Calculated properties

r2SCAN predicts that TaNb3V2N6 [P3m1] (+0.75% biaxial strain in the (0001) plane) has an a-axis lattice constant of 2.913 angstrom, a unit-cell parameter c of 16.76 angstrom, a mass density of 8.703 g/cc, a nearest-neighbor distance averaged over all atoms of 2.176 angstrom, a shortest Ta–X distance (X in the first shell) of 2.211 angstrom and a longest Ta bond length in the first coordination shell of 2.213 angstrom.